Computed values

r2SCAN meta-GGA gives a (112)-oriented surface of tetragonal CuTiSiAs (space group P4/nmm) a work function φ of 4.61 eV.
r2SCAN meta-GGA predicts that the (10-11) surface of Ti6Ge2C (space group P-3m1) has a work function φ of 4.05 eV.
r2SCAN meta-GGA predicts that a (105)-oriented surface of tetragonal Co₃Fe₂ (space group I4/mmm) has a work function φ of 4.88 eV.
r2SCAN+rVV10 gives a (101)-oriented surface of tetragonal CuBiOTe (space group P4/nmm) a work function φ of 3.62 eV.
r2SCAN meta-GGA gives a (110)-oriented surface of L21 VFe₂Si a work function φ of 4.63 eV.
r2SCAN meta-GGA predicts that a (010)-oriented surface of monoclinic Co₇Fe₃ (space group C2/m) has a work function φ of 4.83 eV.
r2SCAN meta-GGA gives a (103)-oriented surface of tetragonal Cu₂YSi₂ (space group I4/mmm) a work function φ of 4.18 eV.
r2SCAN meta-GGA gives a (110)-oriented surface of orthorhombic Sn₂Mg₅Ba (space group Immm) a work function φ of 2.65 eV.
r2SCAN meta-GGA predicts that a (001)-oriented surface of tetragonal VNb₂ (space group I4/mmm) has a work function φ of 3.66 eV.
r2SCAN meta-GGA gives the (150) surface of Hf3AlC (space group Cmcm) a work function φ of 3.61 eV.
r2SCAN meta-GGA gives a (102)-oriented surface of tetragonal CuHfGe₂ (space group P4/nmm) a work function φ of 4.50 eV.
r2SCAN meta-GGA predicts that a (001)-oriented surface of tetragonal SnGaCo₆ (space group P4/mmm) has a work function φ of 4.43 eV.
r2SCAN meta-GGA gives a (010)-oriented surface of orthorhombic HgCa₃ (space group Pnma) a work function φ of 2.58 eV.
r2SCAN meta-GGA gives a (103)-oriented surface of tetragonal MoNb₂ (space group I4/mmm) a work function φ of 4.57 eV.
r2SCAN meta-GGA predicts that a (51-1)-oriented surface of monoclinic GaCo₂Fe₈ (space group C2/m) has a work function φ of 4.82 eV.
r2SCAN meta-GGA gives the (110) surface of Fe2MnGe (space group Fm-3m) a work function φ of 4.58 eV.
r2SCAN meta-GGA gives a (100)-oriented surface of cubic perovskite BiBaO₃ a work function φ of 4.76 eV.
r2SCAN meta-GGA predicts that a (010)-oriented surface of orthorhombic MoTi (space group Cmmm) has a work function φ of 4.69 eV.
r2SCAN meta-GGA predicts that the (102) surface of AuNpN (space group P4/nmm) has a work function φ of 3.65 eV.
r2SCAN+rVV10 predicts that a (10-10)-oriented surface of hexagonal Bi₂GaLa (space group P6/mmm) has a work function φ of 3.73 eV.
r2SCAN meta-GGA gives the (001) surface of Co6AlGe (space group P4/mmm) a work function φ of 4.34 eV.
r2SCAN meta-GGA predicts that the (116) surface of MnNi2 (space group I41/amd) has a work function φ of 4.57 eV.
r2SCAN meta-GGA gives a (114)-oriented surface of tetragonal Al₅Ni₂Zr (space group I4/mmm) (no spin) a work function φ of 4.49 eV.
r2SCAN meta-GGA predicts that the (061) surface of YCoSi2 (space group Cmcm) (no spin) has a work function φ of 3.96 eV.